* monoclinic AgCuIn₂Se₂Te₂ (C2), neutral In on the Te site (InTe), 32-atom cell: HSE calculated energy gap between occupied and unoccupied states 0.000 eV
* rhombohedral Lu₄O₉Sr₃ (R3), Ti incorporated on the Lu sublattice (TiLu) (site 3 of 4), 1 in 8: DD-RSH-CAM calculated energy gap between occupied and unoccupied states 4.370 eV, net μ_spin per cell 1 Bohr magnetons, largest local spin magnetic moment μ_spin 0.792 Bohr magnetons
* monoclinic IrO₄Rb₄ (C2/m), neutral Ir vacancy (VIr), 36-atom cell: HSE calculated energy gap between occupied and unoccupied states 0.377 eV, net μ_spin per cell 13 Bohr magnetons, largest local spin magnetic moment μ_spin 1.419 Bohr magnetons
* trigonal Al₂HfN₆Ti₇ (P3m1), B incorporated on the N sublattice (BN) (site 1 of 6), 16.7% B: LDA calculated energy gap between occupied and unoccupied states 0.000 eV
* rock-salt indium nitride, neutral interstitial F (Fᵢ), 32-atom cell: r2SCAN+rVV10 calculated energy gap between occupied and unoccupied states 0.000 eV
* orthorhombic AgCu₂PS₄ (Pmn2₁), Pd incorporated on the Cu sublattice (PdCu), 12.5% Pd: HSE (remark: doubtful: the cells may differ in a second way, such as a distortion that only some of them made, so their differences needn't come from the stated change) calculated energy gap between occupied and unoccupied states 1.138 eV
* monoclinic In₈SSe₄Te₃ (Pm), As incorporated on the Te sublattice (AsTe) (site 1 of 3), 1 in 6: rVV10 calculated energy gap between occupied and unoccupied states 0.000 eV
* SnGe5 (P63mc), B substituting for Ge (site 3 of 5), 1 in 40: WC calculated energy gap between occupied and unoccupied states 0.000 eV
* monoclinic As₂Ga₂In₅P₅ (Cm), Zn incorporated on the In sublattice (ZnIn) (site 1 of 5), 1 in 15: AK13 calculated energy gap between occupied and unoccupied states 0.000 eV
* triclinic As₃Ga₄In₄Sb₅ (P1), neutral Sb on the Ga site (SbGa) (site 4 of 4), 32-atom cell: WC calculated energy gap between occupied and unoccupied states 0.116 eV
* triclinic AlGa₃InSb₅ (P1), neutral Sb vacancy (VSb) (next to 1 Al and 3 Ga), 30-atom cell: HSE calculated energy gap between occupied and unoccupied states 0.000 eV
* rhombohedral AlGa₃N₃P (R3m), As incorporated on the N sublattice (AsN), 8.33% As: PBEsol+D3(BJ) calculated energy gap between occupied and unoccupied states 0.000 eV
* monoclinic Pb₄S₃Se (P2/m), neutral Se vacancy (VSe), 32-atom cell: rVV10 calculated energy gap between occupied and unoccupied states 0.000 eV
* lonsdaleite germanium, Pb at a substitutional site (PbGe), 1 in 48: r²SCAN calculated energy gap between occupied and unoccupied states 0.000 eV
* monoclinic GaIn₃STe₃ (Cm): HSE calculated energy gap between occupied and unoccupied states 0.049 eV
* monoclinic RuSi₂Ta₂ (C2/m), neutral Ta vacancy (VTa), 30-atom cell: BEEF-vdW calculated energy gap between occupied and unoccupied states 0.000 eV